Calculated properties

At the HSE06 level, In20Bi11AgSe48 [P1] shows a computed electronic band gap of 1.84 eV.

At the r²SCAN level, Pr2IrSi2 [C2/m] shows a formation energy from the elements of -0.91 eV per atom.

At the r²SCAN+rVV10 level, 10H-SiC [P3m1] shows a magnetic moment of 0.00 μB per atom.

At the r²SCAN+rVV10 level, Nb2Te3 [P2_1/m] shows a shear modulus of elasticity of 39 GPa and a Young's modulus E of 97 GPa.

According to r²SCAN, the HgAg2GeSe2S2(010) surface [Pc] has a surface energy σ of 0.15 J m⁻².

At the r²SCAN+rVV10 level, CdCu2GeTe4 [Pmn2_1] shows a ρ_calc of 6.06 g/cm³, an energy relative to competing phases of 20 meV atom⁻¹ and a cohesive energy of the solid of 3.15 eV per atom. When CdCu2GeTe4 (tetragonal, I-42m) is measured, the density is 6.05 g/cm³.

According to the study of doping limits (r²SCAN, against HSE06's band edges), orthorhombic LaScO3 [Pnma] has an n-type doping limit below the CBM of 0.35 eV and a p-type dopability limit above the valence band edge of 0.80 eV.

According to HSE06, HgGa4Sb4Te [R3m] has a formation energy from the elements of -0.25 eV per atom.